Cd2Zn (space group C2/m)
functional: PBEsol
remark: doubtful
mean carrier speed at the Fermi energy: 13.06 10⁵ m/s

Li2Ba2ZrS5 (space group C2/m), -1% biaxial strain in the (001) plane
functional: PBEsol
remark: doubtful
⟨ε∞⟩: 6.273
static refractive index n(0) averaged over directions: 2.505

Pb3ZnSTe3 (space group Amm2)
functional: r²SCAN+rVV10+SOC
harmonic mean of the directional hole effective masses: 0.439 m_e

TiV2Ga3 (space group Cmmm)
functional: LDA
electronic density of states near the Fermi level (within about 0.2 eV): 0.511 states/eV per atom

Sc3GaO (space group Pmmm)
functional: MACE-MPA-0 (machine-learned potential)
remark: without LO-TO splitting
highest-frequency Γ mode without LO–TO splitting: 466 1/cm

CoIrGe2 (space group Pmn21)
functional: r²SCAN
formation enthalpy: -0.18 eV/atom

ordered Sn0.6Si0.1Ge0.3 (space group R3m)
functional: HSE06
calculated Eg: 0.00 eV

CsSrSb (space group P4/nmm)
functional: PBEsol
bulk modulus B: 16 GPa

Nb2Cu3 (space group Immm)
functional: LDA
electronic density of states near the Fermi level (within about 0.2 eV): 0.724 states/eV per atom

AgSn2 (space group I4/mcm), on the lattice of AgIn2
functional: LDA
electronic density of states near the Fermi level (within about 0.2 eV): 0.376 states/eV per atom

ScYN2 (space group Pmm2)
functional: HISS
calculated Eg (direct): 1.508 eV

Cu2O (space group Pn-3m), +1.5% biaxial strain in the (111) plane
functional: rigid-ion Morse (force field)
strain energy: 1.948 meV per atom
mean in-plane stress (negative in compression): 1.702 GPa